Calculated properties

According to r2SCAN+D3(BJ), Bi7SbSe12 (space group Pm, No. 6) has an average distance from the Se site to its first coordination shell of 2.921 angstrom. At the DFT (r2SCAN) level, MoSe3 (space group P6322) (remark: doubtful: the cell's symmetry or starting geometry may have kept it from a lower structure) shows an average distance from the Se site to its first coordination shell of 2.480 angstrom.